First-principles data

Within r2SCAN meta-GGA, ZrNbB3 (Cmcm) is found to have a reflectance (450 nm) of 49 %, a reflectance (550 nm) of 52 %, a reflectance (633 nm) of 52 % and a reflectance (650 nm) of 52 %.
Within r2SCAN meta-GGA, Na3LiTeO5 (P-1) is found to have an elastic constant (C44) of 50.6 GPa, an elastic constant (C55) of 37.0 GPa, an elastic constant (C66) of 50.2 GPa, an elastic constant (C14) of 2.9 GPa, an elastic constant (C15) of -11.3 GPa and an elastic constant (C16) of -8.6 GPa.